Relaxed structures from a DFT study of these cases:
- the reaction Hf(Me2amd)2* + F* + H(Me2amd)(g) → Hf(Me2amd)3* + HF(g) (Me2amd = N,N'-dimethylacetamidinate) at a top Hf atom (originally bonded to 6 F) on amorphous HfF4
- the reaction Hf(Me2amd)3* + F* → Hf vacancy + HfF(Me2amd)3(g) (Me2amd = N,N'-dimethylacetamidinate) at a top Hf atom (originally bonded to 6 F) on amorphous HfF4
- the reaction Hf* + 4 F* → Hf vacancy + HfF4(g) at a top Hf atom (originally bonded to 6 F) on amorphous HfF4
- the reaction Hf* + 4 F* + 3 H(Me2amd)(g) → Hf vacancy + HfF(Me2amd)3(g) + 3 HF(g) (Me2amd = N,N'-dimethylacetamidinate) at a top Hf atom (originally bonded to 6 F) on amorphous HfF4
- a top Hf atom (originally bonded to 6 F) carrying 2 Me2amd (the surface has 2 F fewer; Me2amd = N,N'-dimethylacetamidinate) on amorphous HfF4
- a top Hf atom (originally bonded to 6 F) carrying 3 Me2amd (the surface has 3 F fewer; Me2amd = N,N'-dimethylacetamidinate) on amorphous HfF4

They can include metastable forms and reference structures, such as a clean host or a free molecule. Learned potentials proposed many of the starting structures, and made any amorphous part.

A slab (C12F81H27Hf21N6), relaxed in r2SCAN+rVV10 with the first 41 atoms held:
147
Lattice="11.8 0 0 0 11.8 0 0 0 30" pbc="T T F"
F 5.717 9.584 6
F 1.492 7.548 6.907
F 9.397 2.659 7.144
F 1.214 11.111 7.293
F 5.964 4.958 7.647
F 2.848 3.16 7.697
F 9.274 11.02 7.718
F 5.382 11.571 7.737
F 3.58 6.214 7.822
F 3.494 8.928 7.803
Hf 5.394 9.531 7.841
F 5.854 7.575 8.051
F 11.416 1.073 8.326
F 5.754 2.096 8.572
F 0.294 3.442 8.555
F 7.288 9.639 8.612
F 8.407 6.707 8.658
Hf 2.073 7.484 8.687
Hf 10.201 2.698 8.822
F 10.072 4.825 8.817
F 11.653 7.276 8.796
F 3.118 0.094 8.944
F 1.584 5.478 9.087
Hf 5.205 5.897 9.073
Hf 1.021 11.507 9.11
F 1.482 9.423 9.271
Hf 2.189 3.504 9.42
Hf 8.826 10.73 9.517
Hf 5.036 0.693 9.615
F 9.318 0.978 9.594
F 9.474 8.8 9.646
Hf 9.971 6.732 9.745
F 4.931 10.3 9.732
F 11.016 10.793 9.744
F 8.427 3.249 9.844
F 3.878 7.447 9.807
F 1.375 1.622 9.867
F 7.02 11.754 9.894
F 3.743 4.77 10.005
F 3.712 2.307 10.123
F 6.196 4.356 10.172
F 6.097 6.868 10.641
F 1.556 7.299 10.811
F 10.834 2.813 10.853
F 10.965 5.377 10.977
F 1.775 11.259 11.146
F 6.042 1.958 11.16
F 8.596 6.498 11.188
F 1.297 3.864 11.303
F 7.491 8.924 11.279
Hf 7.367 3.447 11.534
F 10.924 7.733 11.453
F 4.268 0.105 11.58
F 9.011 11.04 11.595
F 11.25 0.433 11.94
F 8.423 1.681 11.982
F 9.149 4.141 12.168
F 2.255 9.185 12.284
F 6.839 5.244 12.431
Hf 7.145 7.377 12.398
Hf 11.295 4.041 12.525
Hf 0.791 7.808 12.596
Hf 2.914 11.051 12.833
F 0.594 5.856 12.907
F 11.494 9.553 12.934
Hf 9.708 0.514 13.068
F 2.3 1.194 13.118
F 3.423 4.349 13.206
F 4.482 9.781 13.197
F 10.496 2.367 13.447
F 5.303 6.971 13.413
F 6.996 3.09 13.518
F 2.633 7.042 13.467
F 6.331 0.102 13.629
F 4.664 2.161 13.554
F 8.613 7.217 13.577
F 6.738 8.984 13.661
F 1.055 3.341 13.779
F 10.575 4.842 14.104
F 9.402 10.575 14.087
F 1.567 10.586 14.292
F 11.254 0.187 14.502
Hf 2.866 2.651 14.485
Hf 3.958 5.869 14.499
F 8.3 1.186 14.566
F 0.528 8.106 14.622
F 3.965 11.631 14.562
Hf 5.792 10.305 14.845
Hf 6.282 1.855 14.932
F 5.446 4.728 14.959
Hf 11.298 9.99 15.03
F 2.778 4.445 15.522
H 7.689 5.378 15.522
H 9.284 6.098 15.512
F 9.952 8.662 15.654
F 1.899 1.689 15.802
F 4.456 2.354 15.863
F 7.424 9.809 15.876
F 4.635 9.326 15.969
F 6.045 0.169 16.078
F 3.747 6.828 16.115
C 8.45 5.842 16.154
F 7.082 2.789 16.358
H 8.84 0.458 16.635
H 11.171 6.554 16.642
H 2.305 8.739 16.6
H 10.417 1.269 16.675
N 7.964 7.044 16.804
N 0.597 9.894 16.848
H 8.783 5.087 16.875
N 10.449 10.959 16.911
C 9.812 0.467 17.108
H 2.624 10.358 17.221
C 1.931 9.514 17.263
H 6.397 4.981 17.465
Hf 8.77 9.06 17.544
C 11.675 10.814 17.465
C 11.358 6.705 17.704
H 0.621 6.948 17.818
C 7.092 6.991 17.784
H 0.774 0.801 18.135
C 6.223 5.826 18.126
H 5.175 6.127 18.053
H 9.642 0.662 18.167
H 11.174 5.748 18.207
N 10.496 7.758 18.187
F 7.893 10.681 18.209
H 1.922 9.112 18.281
N 7.093 8.135 18.49
C 0.392 11.669 18.566
H 5.066 8.531 18.907
H 1.213 11.179 19.085
H 6.397 5.517 19.16
H 11.399 0.116 19.268
C 10.623 8.319 19.377
C 6.043 8.491 19.407
N 9.803 9.356 19.498
H 6.255 9.483 19.803
H 0.372 7.035 20.147
H 5.963 7.79 20.247
C 11.555 7.873 20.46
H 8.883 10.866 20.546
C 9.555 10.03 20.741
H 0.4 8.699 20.768
H 10.472 10.426 21.198
H 10.98 7.58 21.341
H 9.071 9.383 21.486
